## TiMo2 in Cmcm
PET-OMAD-S (machine-learned potential) results
enthalpy of formation: -0.13 eV atom⁻¹

## CuAl4Si in R-3m
SCAN results
remark: doubtful: it includes the strain energy of another functional's geometry
enthalpy of formation: -0.06 eV atom⁻¹

## Y2PdCdAl4 in Amm2
GGA-PBEsol results
enthalpy of formation: -0.57 eV atom⁻¹

## Ir1 La1 Na1 Sr2 in P4/mmm, tetragonal
BLYP results
enthalpy of formation: -0.38 eV atom⁻¹

## ZnI2 in P-3m1
r²SCAN+rVV10 results
enthalpy of formation: -0.85 eV atom⁻¹
measured: formation enthalpy -208 kJ/mol (CdI2 type)

## Au1 Pd1 Sc1 Sn1 in F-43m, cubic
GGA-PBEsol results
enthalpy of formation: -0.75 eV atom⁻¹

## Pd1 Y1 in Cmcm, orthorhombic
HSE06 hybrid DFT results
enthalpy of formation: -1.06 eV atom⁻¹
measured: Pd1 Y1 (phase not stated): formation enthalpy -190 kJ/mol (298 K, high temperature calorimetry)

## Ag4 O1 S5 in C2, monoclinic
GGA-PBEsol results
enthalpy of formation: 0.17 eV atom⁻¹